DFT results

* Cu<sub>2</sub>MnS<sub>4</sub>Ti in Fmm2: SevenNet-0+D3(BJ) (machine-learned potential) bulk modulus B 62 GPa
* InSbSe<sub>2</sub> in R-3m: DFT-r2SCAN bulk modulus B 40 GPa
* YSc2P3 in I4/mmm: DFT-PBEsol bulk modulus B 98 GPa
* Pb2AlNbO6 in Fm-3m: DFT-HSE06 bulk modulus B 189 GPa
* SeSnTeTl<sub>2</sub> in P2<sub>1</sub>/m: PET-OMat-S (machine-learned potential) bulk modulus B 8 GPa
* Al<sub>2</sub>CdO<sub>4</sub> in Imma, on the lattice of CdFe2O4: HSE03 bulk modulus B 124 GPa
* SeTe<sub>4</sub>Zn<sub>5</sub> in I-4: Stillinger-Weber (force field) bulk modulus B 62 GPa
* C<sub>2</sub>Fe<sub>2</sub>La in I4/mmm: DFT-r2SCAN bulk modulus B 164 GPa
* Ba<sub>2</sub>Mg<sub>3</sub>O<sub>2</sub>Sb<sub>2</sub> in I4/mmm: PET-OMat-S (machine-learned potential) bulk modulus B 50 GPa
* HfMo<sub>5</sub> in Cmmm: SevenNet-l3i5 (machine-learned potential) bulk modulus B 231 GPa
* Ag<sub>3</sub>Au<sub>2</sub>Pd<sub>4</sub> in C2/m: EAM (force field) bulk modulus B 156 GPa
* Al<sub>2</sub>CaSb in P4/mmm: SevenNet-l3i5 (machine-learned potential) bulk modulus B 42 GPa
* Al<sub>2</sub>Ba<sub>3</sub>In<sub>4</sub> in C2/m: PET-OMAD-S (machine-learned potential) bulk modulus B 32 GPa
* CuNaSe<sub>3</sub>Zr in Cmcm: SevenNet-0 (machine-learned potential) bulk modulus B 33 GPa
* Ag<sub>3</sub>BiCsRb<sub>2</sub>Sb in R3m: DFT-r2SCAN bulk modulus B 18 GPa
* MgPtSi in Pnma: MACE-MPA-0 (machine-learned potential) bulk modulus B 118 GPa
* Rh4CoAl5 in P4/mmm: DFT-PBEsol bulk modulus B 208 GPa
* GaPRh<sub>5</sub> in P4/mmm: DFT-r2SCAN bulk modulus B 237 GPa
* Ba<sub>2</sub>O<sub>4</sub>V in I4/mmm: DFT-PBEsol bulk modulus B 116 GPa
* LaHg2Cd in Fm-3m, on the lattice of LaHg2Tl: DFT-PBEsol bulk modulus B 51 GPa
* Hf<sub>6</sub>SiSn in Pm-3, on the lattice of Hf6WSi: DFT-HSE06 bulk modulus B 128 GPa
* CuRbSe in P6<sub>3</sub>/mmc: PET-MAD-S 1.6 (machine-learned potential) bulk modulus B 37 GPa
* B<sub>2</sub>O<sub>6</sub>PbZr in R-3: MACE-MPA-0 (machine-learned potential) bulk modulus B 102 GPa
* MgPt<sub>9</sub>Ti<sub>2</sub> in P4/mmm: SevenNet-l3i5 (machine-learned potential) bulk modulus B 212 GPa